First-principles data

1. AsBe2N3 in Imm2, No. 44: hybrid DFT (HSE06) theoretical min. direct gap 3.96 eV
2. O7P2V2 in C2/c, No. 15: r2SCAN+U theoretical density 3.72 g/cm^3, formation energy with respect to competing phases 23 meV atom⁻¹